Simulation summary

[DFT (r2SCAN)] O vacancy near the o-HfO2(100)/a-SiO2 interface, 1.8 Å into the orthorhombic HfO2 from interface 1, total charge 0, reaction: the O vacancy + H2 → 2 H on its cations (remark: one path at one site in one model; an end point may not be fully relaxed; more than one step, with one saddle converged; the path dips below its end; only H's modes are counted; not checked against measurements): zero-point correction to the forward barrier (with hydrogen) = 0.006 eV, zero-point correction to the forward barrier (with deuterium) = 0.004 eV, zero-point correction to the reverse barrier (with hydrogen) = -0.040 eV, zero-point correction to the reverse barrier (with deuterium) = -0.028 eV, zero-point correction to the reaction energy (with hydrogen) = 0.046 eV, zero-point correction to the reaction energy (with deuterium) = 0.032 eV
[DFT (r2SCAN)] Ge DB (Ge_2Si back-bonded) near SiO2/relaxed Si0.25Ge0.75(001), 0.5 Å into the Si0.25Ge0.75 from interface 2, total charge 0, reaction: Ge-H → bare Ge + H in a nearby bond (remark: one path at one site in one model; more than one step, with one saddle converged; only H's modes are counted; the same calculation in HSE06 missed its lab check): zero-point correction to the forward barrier (with hydrogen) = -0.062 eV, zero-point correction to the forward barrier (with deuterium) = -0.044 eV, zero-point correction to the reverse barrier (with hydrogen) = -0.050 eV, zero-point correction to the reverse barrier (with deuterium) = -0.035 eV, zero-point correction to the reaction energy (with hydrogen) = -0.012 eV, zero-point correction to the reaction energy (with deuterium) = -0.009 eV
[rev-vdW-DF2] reaction Ni(acac)2* → Ni(CH3C(O)CC(CH3)O)(acac)* + H* on Al/Ni-terminated NiAl(110) precovered with 1.2 acac per nm², 1.64 nm² cell, acac: acetylacetonate (remark: the barrier may be far too high, as the path may not begin at the reactant's lowest pose): zero-point correction to the forward barrier = -0.12 eV
[DFT (r2SCAN)] regular O atom near the interface of SiO2 on 4H-SiC(1-100), 1.3 Å into the amorphous SiO2 from interface 2, total charge +1, reaction: H in a bond of the channel → H on the interface's O (remark: one path at one site in one model; the bonds that change differ from those named; only H's modes are counted; not checked against measurements): zero-point correction to the forward barrier (with hydrogen) = -0.115 eV, zero-point correction to the forward barrier (with deuterium) = -0.081 eV, zero-point correction to the reverse barrier (with hydrogen) = -0.146 eV, zero-point correction to the reverse barrier (with deuterium) = -0.103 eV, zero-point correction to the reaction energy (with hydrogen) = 0.030 eV, zero-point correction to the reaction energy (with deuterium) = 0.022 eV
[DFT (r2SCAN)] oxygen vacancy (V_O) close to the interface between amorphous Y2O3 and amorphous SiO2, 1.3 Å into the amorphous Y2O3 from interface 1, total charge 0, reaction: among the atoms of the O vacancy + H2, a step that breaks Y-O, Y-H, Y-O and Y-H and forms Y-H, Y-O, Y-H and Y-H (remark: one path at one site in one model; a more direct path may be much lower; an end point may not be fully relaxed; more than one step, with one saddle converged; the path dips below its end; only H's modes are counted, with one too many at the saddle; not checked against measurements): zero-point correction to the forward barrier (with hydrogen) = -0.004 eV, zero-point correction to the forward barrier (with deuterium) = -0.003 eV, zero-point correction to the reverse barrier (with hydrogen) = -0.041 eV, zero-point correction to the reverse barrier (with deuterium) = -0.029 eV, zero-point correction to the reaction energy (with hydrogen) = 0.038 eV, zero-point correction to the reaction energy (with deuterium) = 0.027 eV
[DFT (r2SCAN)] near-interface Si dangling bond (back bonds: 2 Si, 1 O) in Al2O3 on Si(001), 0.6 Å into the Si from interface 1, the upper (001) face of Si against Al2O3, total charge -1, reaction: Si-H → H in one of that atom's back bonds (remark: one path at one site in one model; a carrier stays in the bands, so the reacting atoms have another charge; only H's modes are counted, with one too many at the saddle; the same calculation in HSE06 missed its lab check): zero-point correction to the forward barrier (with hydrogen) = -0.051 eV, zero-point correction to the forward barrier (with deuterium) = -0.036 eV, zero-point correction to the reverse barrier (with hydrogen) = -0.020 eV, zero-point correction to the reverse barrier (with deuterium) = -0.014 eV, zero-point correction to the reaction energy (with hydrogen) = -0.031 eV, zero-point correction to the reaction energy (with deuterium) = -0.022 eV